Computed values

| Compound | Space group | Case | Method | Result | measured |
|---|---|---|---|---|---|
| Co1 Ge6 Ni1 Ru1 | P3m1 | under +1.8% shear between [11̄00] and [0001] | PBE | N(E) within ~0.2 eV of E_F 0.445 states/eV per atom | - |
| MoReS4 | - | sheet | PBEsol | N(E) within ~0.2 eV of E_F 0.502 states/eV per atom | - |
| Fe1 Nb1 S2 Se2 | P6̄m2 | - | rVV10 | N(E) within ~0.2 eV of E_F 0.708 states/eV per atom; spin polarization near the Fermi level -16.71 %; maximum spin magnetic moment on a single atom 1.631 μB | - |
| δ-TiH₂ | - | ε_[111] = +2.4%, uniaxial | r2SCAN | N(E) within ~0.2 eV of E_F 0.457 states/eV per atom; average Fermi velocity 2.026 10⁵ m/s; elastic strain energy -1.570 meV/atom; longitudinal stress in uniaxial tension (+) or compression (−) -0.813 GPa | - |
| NiCuAl | F-43m | - | RPBE | N(E) within ~0.2 eV of E_F 0.581 states/eV per atom; average Fermi velocity 6.725 10⁵ m/s | - |
| Cs | P63/mmc | - | MS2 | N(E) within ~0.2 eV of E_F 1.245 states/eV per atom; average Fermi velocity 5.504 10⁵ m/s | - |
| Ge2 La2 Pt1 Zn1 | P6̄m2 | same cell size and shape as La₂PtCdGe₂ | PBE | N(E) within ~0.2 eV of E_F 0.527 states/eV per atom | - |
| Se1 Te1 Zr1 | - | two-dimensional (2D) nanosheet, same cell size and shape as TiSeTe | PBE+SOC | N(E) within ~0.2 eV of E_F 0.397 states/eV per atom | - |
| Ag5 Cu1 Sn2 | Pmm2 | ε_[010] = +1%, uniaxial | r²SCAN+D3(BJ) | N(E) within ~0.2 eV of E_F 0.258 states/eV per atom | - |
| Cd4 S3 Sn1 Te2 | I4mm | - | TPSS | N(E) within ~0.2 eV of E_F 0.169 states/eV per atom | - |
| Co1 Cu1 Pd1 | P3̄m1 | -0.75% isotropic strain within the (0001) plane | PW91 | N(E) within ~0.2 eV of E_F 0.909 states/eV per atom; spin polarization near the Fermi level -60.57 %; maximum spin magnetic moment on a single atom 1.762 μB | - |
| C2 Hf1 Ti1 | C2/m | +3.6% isotropic strain within the (100) plane | r2SCAN | N(E) within ~0.2 eV of E_F 0.137 states/eV per atom; mean in-plane stress (negative in compression) 17.54 GPa | - |
| Ti₂AlC MAX phase | - | at a pressure of 3 GPa | PBE | N(E) within ~0.2 eV of E_F 0.345 states/eV per atom | - |
| P2 Pb1 Ru1 | R3m | - | PBEsol | N(E) within ~0.2 eV of E_F 0.670 states/eV per atom; average Fermi velocity 4.544 10⁵ m/s | - |
| Ni3Fe | R-3m | at 9 GPa | r2SCAN | N(E) within ~0.2 eV of E_F 0.885 states/eV per atom; average Fermi velocity 3.568 10⁵ m/s; spin polarization near the Fermi level -69.31 %; maximum spin magnetic moment on a single atom 2.730 μB | Ni3Fe (Pm-3m) at ambient pressure: ordered moment = 3 μB (for Fe, ordered alloy, approximate value, neutron scattering) |
| Si4 Ta1 Ti1 | F222 | ε_[100] = +3%, uniaxial | LAK | N(E) within ~0.2 eV of E_F 0.232 states/eV per atom | - |
| C1 N2 Nb3 | Immm | - | revPBE | N(E) within ~0.2 eV of E_F 0.431 states/eV per atom | - |
| Mo | Im3̄m | starting from orthorhombic Fmmm | PBEsol | N(E) within ~0.2 eV of E_F 0.621 states/eV per atom; average Fermi velocity 7.862 10⁵ m/s; total energy with respect to the body-centered cubic phase -0.01 meV/atom | - |
| Zr2CN | R-3m | -1% biaxial strain in the (0001) plane | RPBE | N(E) within ~0.2 eV of E_F 0.260 states/eV per atom; average Fermi velocity 8.007 10⁵ m/s; elastic strain energy 3.959 meV/atom; mean in-plane stress (negative in compression) -5.080 GPa | - |
| Hf3TiN4 | Pm-3m | - | optB88-vdW | N(E) within ~0.2 eV of E_F 0.394 states/eV per atom | - |
| C4 Dy1 La1 Ni2 | Amm2 | - | PBEsol | N(E) within ~0.2 eV of E_F 1.000 states/eV per atom; spin polarization near the Fermi level -69.91 %; maximum spin magnetic moment on a single atom 4.703 μB | - |
| As4 Mo5 | I4/m | - | PBEsol | N(E) within ~0.2 eV of E_F 0.468 states/eV per atom | - |
| Pd5 Pt3 | Cmm2 | - | PBEsol | N(E) within ~0.2 eV of E_F 1.955 states/eV per atom | - |
| B3 Fe1 N4 | P6̄m2 | - | r2SCAN | N(E) within ~0.2 eV of E_F 0.153 states/eV per atom | - |